Simulation summary

| formula | space group | case | theory | remark | result |
|---|---|---|---|---|---|
| Al$_{4}$InTi$_{5}$ | P4/mmm | - | RPBE | −0.74 eV and −0.37 eV on other faces | DFT-RPBE adsorption energy E$_{ads}$ of H -0.88 eV |
| (0001) AuPd$_{2}$Cs$_{2}$ surface | R$\bar{3}$m | - | RPBE | - | DFT-RPBE adsorption energy E$_{ads}$ of H 0.14 eV; DFT-RPBE adsorption energy E$_{ads}$ of S -0.783 eV; RPBE adsorption energy of H relative to that of S 0.92 eV |
| (01$\bar{1}$2) Ti$_{2}$CaN$_{3}$ surface | P$\bar{3}$m1 | slab: large | RPBE | - | DFT-RPBE adsorption energy E$_{ads}$ of H -0.20 eV; ΔE$_{ads}$(OH) at the RPBE level -1.118 eV; H adsorption energy minus OH adsorption energy (RPBE) 0.91 eV |
| (111) In$_{7}$Pu surface | Fm$\bar{3}$m | - | RPBE | - | DFT-RPBE adsorption energy E$_{ads}$ of H 0.17 eV; DFT-RPBE adsorption energy E$_{ads}$ of O -0.58 eV; RPBE adsorption energy of H relative to that of O 0.75 eV |